DFT results

an optimally tuned hybrid (PBE-based, with a spin-orbit correction) predicts that Tl2CdF4 (I4/mmm) has a calculated excess of the least direct gap over the band gap, by the optimally tuned hybrid of 0.10 eV. r²SCAN+rVV10 predicts that Cr1 Mn1 Te2 (P-3m1, #164) has a density of 6.38 g/cm³, an energy above competing phases of 68 meV/atom, a cohesive energy of 3.46 eV/atom and a states at Fermi level of 0.47 per eV per atom. r²SCAN+U gives Ca2 Mn1 Mo1 O6 (P-1, #2) (remark: the magnetic order is undecided) a net magnetic moment of 0.0 μB/atom. PBE gives Ni1 P1 V1 (Pnma, #62) a density of 6.65 g/cm³, an energy above competing phases of -48 meV/atom, a cohesive energy of 5.32 eV/atom and a states at Fermi level of 0.51 per eV per atom. PBE predicts that RbMn4As3 (P4/mmm) has a volume of 22 Å³/atom. r²SCAN+rVV10 predicts that MnZn2As2 (Pmmn) has a largest atomic moment of 3.91 μB, a magnetisation of 0.00 T and a lead of parallel spins over the best other order of -440 meV per magnetic atom. r2SCAN gives Ga1 Pd2 Pt1 (P4/mbm, #127) a shear modulus of 58 GPa and a Young's modulus of 159 GPa. PBE predicts that Ag3 Te2 Tl1 (C2/m, #12) has a formation energy of -0.1 eV/atom. PBE predicts that HSi3O5F (Pm) has a density of 1.29 g/cm³, an energy above competing phases of 14 meV/atom and a cohesive energy of 5.74 eV/atom. r²SCAN+rVV10 predicts that Bi1 Lu1 O3 (Pnma, #62) has a net magnetic moment of 0.0 μB/atom. r2SCAN gives Au1 Pd2 Sc1 (Pmmn, #59) a formation energy of -0.8 eV/atom. r2SCAN gives B1 Cu2 Li10 N5 (P-3m1, #164) a calculated band gap of 0.4 eV. HSE06 predicts that As1 Mn2 Te1 Tl1 (P4/mmm, #123) has a calculated band gap of 1.0 eV. r2SCAN predicts that Ni5Ga6 (P4/mmm) has a density of 8.46 g/cm³, an energy above competing phases of 49 meV/atom, a cohesive energy of 4.03 eV/atom and a states at Fermi level of 0.37 per eV per atom. HSE06+D3 gives F3 I1 O1 (P2_12_12_1, #19) a calculated band gap of 5.0 eV. r2SCAN gives Co2InSe4 (Pmn21) a formation energy of -0.3 eV/atom.